Simulation summary

PBEsol predicts that a (100) slab of BaSrTiO₄ (barium strontium titanium oxide) [I4mm] (7.9 Å film) has a nearest-neighbor distance averaged over all atoms of 2.099 Å, a slab thickness d between the centres of the outermost atoms of 6.341 Å and a shortest interatomic distance of 1.841 Å.
PBE predicts that the (11-20) surface of wurtzite InP [P63mc] (8.4 Å film) has a surface energy per unit area of 0.50 J m-2. Experimentally, InP (F-43m) has a surface energy of 0.86 J/m² ((110) face, fracture surface energy).
PET-OMAD-S (machine-learned potential) gives Sn₃PbSe₄ (tin lead selenide) [Pm3̄m] a θD from elastic constants of 199.2 K.
PBE+D3(BJ) gives a 2D sheet of ordered In₀.₅Ga₀.₅Se [P6₃mc] (1 layer) a nearest-neighbor distance averaged over all atoms of 2.573 Å, a vertical height h between the lowest and highest atoms of 5.133 Å and a unit cell dimension a of 3.891 Å.
LDA gives substitutional W in bcc Mo (1 in 32) a unit cell dimension a of 3.111 Å, an average distance from the dopant site to its 8 nearest neighbors of 2.697 Å and a change in cell volume per atom of 0.083 %.
MACE-MPA-0 (machine-learned potential) gives the neutral N interstitial in A15 Zr₃Hg (32-atom cell, Hg-rich) a ΔEf of -2.09 eV.
PBE predicts that a (100) slab of LaFeSi (lanthanum iron silicide) [P4/nmm] (12.1 Å film) (remark: doubtful) has a density of states within about 0.2 eV of the Fermi energy of 1.177 states/eV per atom.
PBE predicts that the (010) surface of SnSiO4 [Cmmm] (6.4 Å film) has an electron affinity (EA) of 5.85 eV.